1. Y4In2O in P2_1/m: r2SCAN+rVV10 (remark: the magnetic order is undecided) largest atomic magnetic moment 0.04 μB, volume magnetization μ0M 0.02 T, magnitude of the spin polarization at the Fermi level 32 %
2. CuAlSnSe4 in I-4: r2SCAN meta-GGA volume per atom 25.0 Å^3/atom